Simulation summary

- OH- and NH-terminated β-Si3N4(0001) (6.0 OH/nm², 6.0 NH/nm²), reaction O-H* + Ru(dmpd)2 → O-Ru(dmpd)* + Hdmpd (Ru(dmpd)2 = bis(2,4-dimethylpentadienyl)ruthenium), 1.50 nm² of surface per supercell: rev-vdW-DF2//r²SCAN+rVV10 (remark: not checked against measurements; the slab has a lower form) reaction energy before product desorption, relative to the separated reactants -0.21 eV, overall energy change of reaction from isolated reactants to isolated products 1.01 eV, energy of the separated products relative to the separated reactants, with surface annealing 0.87 eV, by-product desorption energy 1.22 eV
- C2H4* → CH2CH* + H* on N-precovered Al/Sc-terminated Al3Sc(111) (13.8 N/nm²), slab area 1.16 × 10⁻¹⁴ cm² per cell: rev-vdW-DF2 (remark: this method missed its lab check on clean surfaces' barriers; the surface itself rearranges; the layer rearranges into a lower form than its reference; the layer has a lower arrangement that the search missed; the barrier may be too high, as the path starts above the reactants' lowest state; counts from the reactant's rearranged layer; the top may be too high, as its layer is in a higher form than the reactant's; the layer is metastable) E_TS − E_IS, with the adsorbed reactant as initial state 1.99 eV
- dried a-SiO2 with strained, exposed Si atoms and 1.4 free OH groups per nm², O atom (bonded to C and Si) of intact adsorbed Si(nPr)(OMe)3, θ = 0.69 nm⁻²: r²SCAN+rVV10 (remark: one small patch, and a learned potential made the glass; the surface is metastable, as it has a lower form) bond distance R(O–C) 1.42 Å, bond distance R(O–Si) 1.63 Å, z coordinate relative to the highest non-hydrogen atom of the slab without adsorbate 1.5 Å
- clean TiN (100) facet, MoOF4 adsorbed on a full inhibitor layer of butanethiol (bound by BuSH → C4H9S* + ½ H2; 5.6 per nm²), less one molecule per cell,, 1.78 nm² of surface per supercell: r²SCAN+rVV10 (remark: not checked against measurements; it binds more strongly between the inhibitors; the adsorbed precursor is ionized, so this holds only at about one per cell; the reference layer relaxed to a lower form) energy of molecular adsorption, with negative values meaning bound -0.89 eV
- two-atom system of uncharged Fe and Nb in free space, putative electronic ground state: scalar-relativistic r²SCAN highest occupied orbital eigenvalue ε_H at 1.2 Å -3.29 eV, highest occupied orbital eigenvalue ε_H at 1.3 Å -3.08 eV, highest occupied orbital eigenvalue ε_H at 1.4 Å -2.58 eV, highest occupied orbital eigenvalue ε_H at 1.5 Å -2.76 eV, highest occupied orbital eigenvalue ε_H at 1.6 Å -2.88 eV, highest occupied orbital eigenvalue ε_H at 1.8 Å -2.90 eV
- a free-standing (011) film of 8 cation layers cut from polar orthorhombic (Pca21) HfO2, polar axis c, with 1 H2O taken up on each face per 37 Å² cell: LDA on r²SCAN+rVV10 geometries (remark: not checked against measurements; sensitive to the arrangement of H) E_vac(P+ face) − E_vac(P− face) -2.17 eV
- a-InGaZnO (In:Ga:Zn = 4:1:1) with one O atom replaced by N, O site with bonds of 1.98 Å to Ga, 2.05 Å to Zn, and 2.11 and 2.21 Å to In before substitution: r²SCAN (remark: a learned potential made the glass; not checked against measurements, and a related check on crystals missed; a single hole may be bound too weakly; one site in one model; may include the glass's own relaxation) (0/−) charge transition level below the CBM 0.65 eV, (0/−) charge transition level above the VBM 0.63 eV
- bare Si0.5Ge0.5(100) in the p(2×2) buckled-dimer reconstruction, reaction PH2(tBu) → PH(tBu)* + H* (PH2(tBu) = (tert-butyl)phosphine), cell footprint 1.22 nm², gas pressure set to 10 Pa: transition-state theory on r²SCAN+rVV10 (remark: this method missed its lab check on sticking probabilities; a lower path may exist; one random arrangement of the alloy) Arrhenius activation energy referenced to the adsorbed state at 250 °C 0.79 eV, log10(ν / s⁻¹) of the reaction out of the adsorbed state at 250 °C 12.8, log10 of the surface reaction rate constant relative to the adsorbed state, k in s⁻¹, T = 250 °C 5.2, base-10 logarithm of the reverse rate coefficient in s⁻¹ at 250 °C 2.9, base-10 logarithm of the per-site forward rate in s⁻¹ at 250 °C, assuming no reverse reaction 4.3
- the gas-phase reaction GeMe3(iBu) → GeHMe3 + Me2C=CH2: transition-state theory on ωB97M-V//PBE0-D3(BJ) (remark: not checked against measurements) base-10 logarithm of the high-pressure limiting rate constant (in s⁻¹) at 200 °C -26.7, base-10 logarithm of the high-pressure limiting rate constant (in s⁻¹) at 300 °C -19.7, base-10 logarithm of the high-pressure limiting rate constant (in s⁻¹) at 400 °C -14.8
- H transfer from adsorbed HCO to the Mo/Si-terminated tetragonal MoSi2(110) surface to give CO* and H*: rev-vdW-DF2 (remark: not checked against measurements) reaction energy for separately adsorbed reactants and products -0.16 eV
- bare CoSi2(111), ending in a Si-Co-Si trilayer, F atom (bonded to C; one of 3 alike) of intact adsorbed CF3COOH, coverage 0.91 per nm²: r²SCAN ΔSCF on r²SCAN+rVV10 geometries (remark: not checked against measurements; at best metastable, as a reacted form is lower) BE(F 1s) + Φ(adsorbate-free surface) − BE(F 1s, F bonded to C in CF3COOH gas) -1.42 eV, F 1s BE shift, initial-state part (adsorbate-free surface WF added, reference: F bonded to C in gas-phase CF3COOH) 0.41 eV, final-state effect on the F 1s core-electron binding energy shift from F bonded to C in gaseous CF3COOH, with energy scales aligned by adding the adsorbate-free surface's work function -1.83 eV
- dissociative electron attachment to gas-phase IrBr(CO)2 yielding Br⁻ and Ir(CO)2: PBE0-D3(BJ)//ωB97X-D3(BJ) (remark: not checked against measurements) thermochemical threshold at 0 K 0.22 eV